Calculated properties

Sb3AlGa2P2As4 (space group Cm, no. 8)
functional: DFT (PBEsol)
alloy formation enthalpy from the Cm parent compounds Sb3Ga3P2As4 and Sb3Al3P2As4: 1.783 meV per atom